Calculated properties

| Formula | Symmetry | Case | Functional | V/N [Å^3/atom] |
|---|---|---|---|---|
| CrIrAu2 | P4/mmm | - | hybrid DFT (HSE06) | 16 |
| Mg2Cd3SSe4 | R3m | -1.5% biaxial strain in the (0001) plane | DFT (r2SCAN) | 27 |